* Na4(O2)F5 (space group C2/m): r2SCAN meta-GGA computed least direct gap 0.79 eV
* PbMn2F8 (space group I-42m): HSE06 hybrid DFT computed band gap 3.7 eV
* YIrB4 (space group Cmmm): r2SCAN meta-GGA colour CIELAB (L*) 66, colour CIELAB (a*) -1, colour CIELAB (b*) -7, colour CIELAB (C*) 8
* FeF3 (iron trifluoride) (space group P6/mmm): r2SCAN+U Curie Weiss temperature -617 K [experiment: Curie-Weiss temperature = -600 K (hexagonal tungsten bronze, approximate)]
* Ba2Au5Ge (space group Imm2): r2SCAN meta-GGA mean Bader basin volume (Ba) 27.5 Å³, mean Bader basin volume (Au) 29.4 Å³, mean Bader basin volume (Ge) 17.7 Å³
* Na2PbHgCl6 (space group R3): r2SCAN+rVV10 volume 26 Å³ per atom
* La5RuTe4 (space group I4/m): r2SCAN+rVV10 (remark: metallic, and in good metals electrons carry most of the heat) bulk over shear modulus 1.87, longitudinal sound speed 3.71 km/s, transverse sound speed 2.07 km/s, mean sound speed 2.31 km/s, Debye temperature 214 K, minimum lattice thermal conductivity 0.43 W/(m K)
* Cs2RbSbBr6 (space group P21/c): r2SCAN+rVV10 quadrupole coupling size (Rb) 4.67 MHz, highest NQR line (Rb) 2.60 MHz, field gradient Vzz (Sb) -1.12 ×10²¹ V/m², field gradient's asymmetry (Sb) 0.82, quadrupole coupling size (Sb) 14.7 MHz, highest NQR line (Sb) 4.01 MHz
* BiInGa2S6 (space group C2/c): r2SCAN meta-GGA energy above hull 46 meV/atom, cohesive energy 3.47 eV/atom, density 4.68 g/cm³, formation energy with spin-orbit coupling -0.628 eV/atom
* CrNi3Pt (space group C2/m): r2SCAN meta-GGA net moment 0.4 μB per atom
* Tl2UOs3O12 (space group R-3m): r2SCAN meta-GGA Curie Weiss temperature -528 K
* AgAuTe (space group F-43m): HSE06 hybrid DFT computed band gap 0.0 eV
* Ca2Zn3In (space group Fmmm): r2SCAN meta-GGA absorption of a small sphere in water (400 to 700 nm) 36 μm²/μm³, absorption of a small sphere in water (700 to 1350 nm) 3.4 μm²/μm³
* Zn4B6O12S (space group I-43m): r2SCAN + SOC valence spin splitting 0.00 meV, conduction spin splitting 0.00 meV
* SbSe2 (space group P-3m1): r2SCAN+rVV10 permittivity at 633 nm (ε1) 8.2, permittivity at 633 nm (ε2) 5.0
* Cu3TeS (space group P21/m): r2SCAN+rVV10 electrons per atom (filled shells, Cu 3d) 9.7, band centre from the Fermi level (filled shells, Cu 3d) -2.63 eV, electrons per atom (filled shells, Te 5s) 1.8, band centre from the Fermi level (filled shells, Te 5s) -12.00 eV, electrons per atom (filled shells, Te 5p) 4.7, band centre from the Fermi level (filled shells, Te 5p) -3.75 eV
* V2O2(OH)3 (space group Cm): r2SCAN+U+rVV10 nearest neighbours (O–H) 0.99 Å, nearest neighbours (V–O) 1.68 Å
* Na8TiAs4 (space group Fd-3m): r2SCAN meta-GGA mean Bader charge (Na) 0.80 e, mean Bader charge (Ti) 1.40 e, mean Bader charge (As) -1.95 e
* dolomite-type SrSn(BO3)2 (space group R-3): r2SCAN meta-GGA hole mass (in the ab plane) 2.9 m_e, hole mass (along c) 9.2 m_e
* Ba6Y2Fe4O15 (space group P2/c): r2SCAN+U elastic constant (C11) 160 GPa, elastic constant (C12) 62.7 GPa, elastic constant (C13) 74.5 GPa, elastic constant (C22) 163 GPa, elastic constant (C23) 52.1 GPa, elastic constant (C33) 140 GPa
* Hf5Mn4Rh (space group P4/mmm): r2SCAN meta-GGA nearest neighbours (Hf–Mn) 2.72 Å, nearest neighbours (Hf–Rh) 2.81 Å
* V12IrPt3 (space group Pmmm): r2SCAN meta-GGA volume 14 Å³ per atom
* Ba3UVS6 (space group R-3c): r2SCAN+rVV10 mean electron mass 2.60 electron masses
* Y6Mg2C (space group C2/m): r2SCAN meta-GGA mean Bader charge (Y) 1.07 e, mean Bader charge (Mg) -1.61 e, mean Bader charge (C) -2.53 e
* Ca11AlSb9 (space group Iba2): r2SCAN+rVV10 energy above hull 2 meV/atom, cohesive energy 3.71 eV/atom, density 4.24 g/cm³, formation energy with spin-orbit coupling -1.173 eV/atom
* Nb2NiS6 (space group C2/m): r2SCAN+rVV10 states at the Fermi level per eV per atom of its element (Ni 3d) 0.14, states at the Fermi level per eV per atom of its element (Nb 4d) 0.37, states at the Fermi level per eV per atom of its element (S 3p) 0.084
* Cu2RhF6 (space group Pnnm): r2SCAN+U volume 13 Å³ per atom
* Hf2AuZn16 (space group R3m): r2SCAN meta-GGA mean Bader charge (Hf) 1.50 e, mean Bader charge (Au) -1.03 e, mean Bader charge (Zn) -0.12 e
* ordered Ti3In0.25Ga0.75 (space group Pmmm): r2SCAN meta-GGA energy of formation -0.3 eV per atom
* La4PtAg2In (space group R-3m): r2SCAN meta-GGA interband ε2 (0.5 eV) 51, interband ε2 (0.75 eV) 41, interband ε2 (1 eV) 38, interband ε2 (1.25 eV) 26, interband ε2 (1.5 eV) 18, interband ε2 (2 eV) 17
* HgNiPaSe3 (space group P-1): r2SCAN meta-GGA mean spins with what they induce (Ni) 0.74 μB
* C15H13KN2OS2 (space group P-1): HSE06 hybrid DFT computed band gap 3.0 eV